DFT results

crystal  system  method  remark  thermochemical threshold energy at 0 K [eV]
the gas-phase dissociative ionization e⁻ + RhCl(OH) → Rh(OH)⁺ + Cl + 2 e⁻  -  r2SCAN-D4//ωB97X-D3(BJ)  not checked against measurements; a ground state's spin is unsure  11.95
gas-phase electron-impact dissociative ionization MnO(OH) + e⁻ → O⁺ + Mn(OH) + 2e⁻  -  r2SCAN-D4//ωB97X-D3(BJ)  not checked against measurements  18.14
the gas-phase dissociative ionization e⁻ + Ga(OAc) → Ga⁺ + OAc + 2 e⁻  -  r2SCAN-D4//ωB97X-D3(BJ)  not checked against measurements  10.58
dissociative electron attachment to gas-phase CF3CH2 forming CH2⁻ and CF3  parent molecule: 2,2,2-trifluoroethyl radical  B2GP-PLYP-D3(BJ)//ωB97X-D3(BJ)  not checked against measurements  3.96
gas-phase dissociative electron attachment e⁻ + GaMe2(NEtMe) → GaMe2 + NEtMe⁻  -  B2GP-PLYP-D3(BJ)//ωB97X-D3(BJ)  not checked against measurements  2.89
gas-phase dissociative ionization e⁻ + Ti(NH2)(NMe2) → Ti(NH2) + NMe2⁺ + 2 e⁻  -  ωB97M-V//ωB97X-D3(BJ)  not checked against measurements; unsure, as CCSD(T) disagrees; a structure keeps a stray imaginary mode; a ground state's spin is unsure; the ion is taken intact, though it has a lower isomer  12.29
gas-phase dissociative electron attachment e⁻ + AlMe2(GeH3) → AlMe(GeH3)⁻ + CH3  -  ωB97M-V//ωB97X-D3(BJ)  not checked against measurements  1.99
gas-phase electron-impact dissociative ionization GaCl3(CO) + e⁻ → Cl⁺ + GaCl2(CO) + 2e⁻  -  ωB97M-V//ωB97X-D3(BJ)  not checked against measurements  17.23
gas-phase electron-impact dissociative ionization MoOCl + e⁻ → Cl⁺ + MoO + 2e⁻  -  CCSD(T)//ωB97X-D3(BJ)  not checked against measurements; some of this molecule's thresholds have a large triples correction  17.65
gas-phase ion-pair dissociation e⁻ + SnH3Cl → SnH2Cl⁺ + H⁻ + e⁻  -  PBE0-D3(BJ)//ωB97X-D3(BJ)  not checked against measurements  10.30
gas-phase dissociative electron attachment e⁻ + SeHPh → SePh + H⁻  -  PBE0-D3(BJ)//ωB97X-D3(BJ)  not checked against measurements  2.36
gas-phase dissociative ionization e⁻ + Ir(EtCp)(C2H4) → Ir(C2H4) + EtCp⁺ + 2 e⁻  -  PBE0-D3(BJ)//ωB97X-D3(BJ)  not checked against measurements; a ground state's spin is unsure  11.79
gas-phase ion-pair formation e⁻ + Ni(iPr-amd) → Ni⁻ + iPr-amd⁺ (rearranged) + e⁻  iPr-amd: N,N'-diisopropylacetamidinato  ωB97M-V//ωB97X-D3(BJ)  not checked against measurements  7.75
gas-phase dissociative ionization e⁻ + AlCpH2 → AlCpH + H⁺ + 2 e⁻  -  r2SCAN-D4//ωB97X-D3(BJ)  not checked against measurements  16.78
gas-phase electron-impact dissociative ionization GeF3Cl + e⁻ → F⁺ + GeF2Cl + 2e⁻  -  CCSD(T)//ωB97X-D3(BJ)  not checked against measurements  22.70
the gas-phase dissociative ionization e⁻ + Mo(MeCp)(CO)(NO) → Mo(MeCp)(NO)⁺ + CO + 2 e⁻  -  B2GP-PLYP-D3(BJ)//ωB97X-D3(BJ)  not checked against measurements; the double hybrid and the other functionals disagree  9.43
gas-phase ion-pair formation e⁻ + AlMe2(dmae) → AlMe(dmae)⁺ + CH3⁻ + e⁻  dmae: 2-dimethylaminoethoxo  B2GP-PLYP-D3(BJ)//ωB97X-D3(BJ)  not checked against measurements  8.50
dissociative attachment process e + CFClBrI → Cl + CFBrI⁻ in the gas phase  -  B2GP-PLYP-D3(BJ)//ωB97X-D3(BJ)  not checked against measurements  0.73
the gas-phase dissociative ionization e⁻ + MoOCl(NMe2) → MoO(NMe2)⁺ + Cl + 2 e⁻  -  r2SCAN-D4//ωB97X-D3(BJ)  not checked against measurements; a ground state's spin is unsure  11.73
the gas-phase dissociative electron attachment e⁻ + SnFI3 → SnI3 + F⁻  -  PBE0-D3(BJ)//ωB97X-D3(BJ)  not checked against measurements  1.05
gas-phase dissociative electron attachment e⁻ + Ga(vinyl) → Ga⁻ + C2H3  -  PBE0-D3(BJ)//ωB97X-D3(BJ)  not checked against measurements; an atom's spin-orbit lowering may be too small  2.62
dissociative attachment process e + NH3 → H + NH2⁻ in the gas phase  -  r2SCAN-D4//ωB97X-D3(BJ)  not checked against measurements  3.83
the gas-phase dissociative electron attachment e⁻ + Htriaz → triaz + H⁻  parent molecule: 1,3-diisopropyltriazene, triaz: the neutral radical of the 1,3-diisopropyltriazenido ligand  PBE0-D3(BJ)//ωB97X-D3(BJ)  not checked against measurements  3.11
gas-phase dissociative electron attachment e⁻ + TeMe(NHMe) → Te(NHMe)⁻ + CH3  -  CCSD(T)//ωB97X-D3(BJ)  not checked against measurements  0.52